Calculated properties

clean (10-10) surface of ruthenium, recoil ejection of Ru from the surface, Ru PKA (outermost, 8 Ru–Ru bonds to the surface), E_PKA = 8.388 eV at 0° to the outward normal, 0.92 nm² cell, 0 K, 1 trajectory / r²SCAN molecular dynamics / atomic-sphere magnetic moment of the Ru at t = 14.47 fs 1.97 Bohr magnetons / atomic-sphere magnetic moment of the Ru at t = 26.91 fs 2.58 Bohr magnetons / atomic-sphere magnetic moment of the Ru at t = 43.72 fs 2.89 Bohr magnetons / atomic-sphere magnetic moment of the Ru at t = 63.71 fs 2.93 Bohr magnetons / atomic-sphere magnetic moment of the Ru at t = 84.07 fs 2.98 Bohr magnetons / atomic-sphere magnetic moment of the Ru at t = 114.57 fs 3.12 Bohr magnetons